Simulation summary

r²SCAN gives SrMgPd2Ga2 (space group P-3m1) a states at the Fermi level per eV per atom of its element (Sr 4d) of 0.41, a states at the Fermi level per eV per atom of its element (Pd 4d) of 0.23, a states at the Fermi level per eV per atom of its element (Ga 4s) of 0.054 and a states at the Fermi level per eV per atom of its element (Ga 4p) of 0.77.
r²SCAN predicts that Mg3Ni2Pd (space group P4/mmm) has a states at the Fermi level per eV per atom of its element (Ni 3d) of 0.30 and a states at the Fermi level per eV per atom of its element (Pd 4d) of 0.15.
r²SCAN gives Y2CuSn (space group Amm2) a states at the Fermi level per eV per atom of its element (Y 4d) of 0.73, a states at the Fermi level per eV per atom of its element (Cu 3d) of 0.085, a states at the Fermi level per eV per atom of its element (Sn 5s) of 0.008 and a states at the Fermi level per eV per atom of its element (Sn 5p) of 0.13.
r²SCAN gives Pd2SbTe2 (space group C2/m) a states at the Fermi level per eV per atom of its element (Pd 4d) of 0.30, a states at the Fermi level per eV per atom of its element (Sb 5s) of 0.093, a states at the Fermi level per eV per atom of its element (Sb 5p) of 0.39, a states at the Fermi level per eV per atom of its element (Te 5s) of 0.033 and a states at the Fermi level per eV per atom of its element (Te 5p) of 0.55.
r²SCAN predicts that La6GaSn2 (space group P-62m) has a states at the Fermi level per eV per atom of its element (La 5d) of 0.70, a states at the Fermi level per eV per atom of its element (La 4f) of 0.078, a states at the Fermi level per eV per atom of its element (Ga 4s) of 0.040, a states at the Fermi level per eV per atom of its element (Ga 4p) of 0.30, a states at the Fermi level per eV per atom of its element (Sn 5s) of 0.015 and a states at the Fermi level per eV per atom of its element (Sn 5p) of 0.34.
r²SCAN gives SrNiAu11 (space group C2/m) a states at the Fermi level per eV per atom of its element (Sr 4d) of 0.22, a states at the Fermi level per eV per atom of its element (Ni 3d) of 1.11 and a states at the Fermi level per eV per atom of its element (Au 5d) of 0.079.
r²SCAN gives SrRh4Ge6 (space group I-42m) a states at the Fermi level per eV per atom of its element (Sr 4d) of 0.13, a states at the Fermi level per eV per atom of its element (Rh 4d) of 0.22, a states at the Fermi level per eV per atom of its element (Ge 4s) of 0.017 and a states at the Fermi level per eV per atom of its element (Ge 4p) of 0.17.
r2SCAN+U predicts that KPu2Br8 (space group P-1) has a states at the Fermi level per eV per atom of its element (Pu 6d) of 0.017, a states at the Fermi level per eV per atom of its element (Pu 5f) of 2.35 and a states at the Fermi level per eV per atom of its element (Br 4p) of 0.11.
r²SCAN gives Ba2Mg5In3 (space group P-4m2) a states at the Fermi level per eV per atom of its element (Ba 5d) of 0.86, a states at the Fermi level per eV per atom of its element (In 5s) of 0.026 and a states at the Fermi level per eV per atom of its element (In 5p) of 0.52.
r²SCAN predicts that Hf3GeB (space group Cmcm) has a states at the Fermi level per eV per atom of its element (Hf 5d) of 0.65, a states at the Fermi level per eV per atom of its element (Ge 4s) of 0.010, a states at the Fermi level per eV per atom of its element (Ge 4p) of 0.19 and a states at the Fermi level per eV per atom of its element (B 2p) of 0.17.
r²SCAN predicts that Sc6P5 (space group C2/m) has a states at the Fermi level per eV per atom of its element (Sc 3d) of 0.40 and a states at the Fermi level per eV per atom of its element (P 3p) of 0.038.
r²SCAN predicts that LiPbRu2O8 (space group C2/m) has a states at the Fermi level per eV per atom of its element (Pb 6s) of 0.025, a states at the Fermi level per eV per atom of its element (Pb 6p) of 0.043, a states at the Fermi level per eV per atom of its element (Ru 4d) of 0.46 and a states at the Fermi level per eV per atom of its element (O 2p) of 0.18.